Task: estimate the r2SCAN meta-GGA result for rhombohedral K2BaMoWO8 (R3m, rhombohedral) (remark: doubtful: the cell and its end members may not have kept one structure).
Answer: energy relative to the composition-weighted average of K2BaMo2O8 and K2BaW2O8 in their R-3m forms 0.094 meV per atom